* copper (#225), cleavage along a (111) plane doped with Ru at Cu sites, Ru coverage of the plane 18.09 atoms nm⁻² or 1 per primitive 1×1 cell, no net cell charge, cleavage through a 2.06 Å interlayer gap: r²SCAN (remark: this method missed its lab check) change in the relaxed work of separation per Ru atom (its segregation energy from the crystal to the new surface, negative if it embrittles) 0.18 eV, relative change in the relaxed work of separation (from the pure crystal's) 16.3 %